First-principles data

With DFT-HSE06, we obtain for the (100) facet of HfNbO4 in I41md, no. 109 (outermost layer O, subsurface HfNbO2, from the bulk band edges) an E_vac − E_CBM of 3.54 eV.

With r²SCAN+rVV10 with HSE06 band edges, we obtain for the V_Te defect in Ag2InGaTe4 in I-4, no. 82 a number of unpaired electrons in the +2 charge state of 0.00, a number of unpaired electrons in the 0 charge state of 0.00, a number of unpaired electrons in the -1 charge state of 1 and a number of unpaired electrons in the -2 charge state of 0.00.